Simulation summary

| Compound | Symmetry | Case | Theory | (0001) out-of-plane strain [%] |
|---|---|---|---|---|
| Si2CGe | P3m1 | biaxial ε∥ = -3%, (0001) plane | GGA-PBE | 1.859 |
| SnGeSi2O8 | P3 | +1.6% biaxial strain in the (0001) plane | r²SCAN | -0.488 |
| Nb7Co6 | R-3m | -2% biaxial strain in the (0001) plane | GGA-PBEsol | 1.709 |
| alpha-titanium | - | biaxial ε∥ = +1%, (0001) plane | GGA-PBE | -0.857 |
| MgZn3O4 | P3m1 | biaxial ε∥ = -0.5%, (0001) plane | GGA-PBE | 0.485 |
| GaAl | P-3m1 | biaxial ε∥ = +2.4%, (0001) plane | GGA-PBE | -1.987 |
| MoCrS4 | P-6m2 | biaxial ε∥ = +1.2%, (0001) plane | PBE+D3(BJ) | -0.424 |
| Ti5Ge3 | P63/mcm | +2% biaxial strain in the (0001) plane | GGA-PBEsol | -0.737 |
| InGaO3 | R3c | biaxial ε∥ = -3%, (0001) plane | GGA-PBEsol | 2.841 |